First-principles data

PdLi2Ge (space group F-43m) by DFT-PBEsol → magnetic moment 0.00 μB per atom
MgZr5N6 (space group P-3m1) by r2SCAN+rVV10 → magnetic moment 0.00 μB per atom
SrIrIn5 (space group P4/mmm) by DFT (r2SCAN) → magnetic moment 0.00 μB per atom
In5Se5Br (space group Pmn21) by DFT (r2SCAN) → magnetic moment 0.00 μB per atom
Hf3InN2 (space group P63/mmc) by DFT (r2SCAN) → magnetic moment 0.00 μB per atom
rutile-type RuO2 by vdW-DF-cx → magnetic moment 0.00 μB per atom
CaSr3O4 (space group Imm2) by DFT (r2SCAN) → magnetic moment 0.00 μB per atom
Sn7Rh12Sr2 (space group P-6) by DFT (r2SCAN) → magnetic moment 0.00 μB per atom
ZrHfSb (space group I4/mmm) by DFT (r2SCAN) → magnetic moment 0.00 μB per atom
Al4P6S18 (space group C2) by r2SCAN+rVV10 → magnetic moment 0.00 μB per atom
Hf2CN4 (space group P-3m1) by r2SCAN+rVV10 → magnetic moment 0.00 μB per atom
CuTi4O2 (space group C2/m) by DFT (r2SCAN) → magnetic moment 0.00 μB per atom
AgYBaSe3 (space group Cmcm) by r2SCANh → magnetic moment 0.00 μB per atom
Ca3Si3O10H2 (space group P-1) by DFT (r2SCAN) → magnetic moment 0.00 μB per atom
CuAl2Se3I (space group Cm) by hybrid DFT (HSE06) → magnetic moment 0.00 μB per atom
Zn2GeSiAs4 (space group I-4) by hybrid DFT (HSE06) → magnetic moment 0.00 μB per atom
Co2GdBaO5 (space group P4/mmm) by DFT (r2SCAN) → magnetic moment 0.00 μB per atom
SrSi6N8 (space group Imm2) by hybrid DFT (HSE06) → magnetic moment 0.00 μB per atom
Bi2Tl3Rb3 (space group Cmcm) by DFT (r2SCAN) → magnetic moment 0.00 μB per atom
Al8MgCa3 (space group R3m) by DFT (r2SCAN) → magnetic moment 0.00 μB per atom
MoKCs2Br6 (space group Fm-3m) by r2SCAN+U+rVV10 → magnetic moment 0.00 μB per atom
ScCuAs2O7 (space group C2) by DFT (r2SCAN) → magnetic moment 0.00 μB per atom
Fe2CoAl (space group P4/nmm) by DFT (r2SCAN) → magnetic moment 1.56 μB per atom
Cu5As2 (space group Ibam) by r2SCAN+rVV10 → magnetic moment 0.00 μB per atom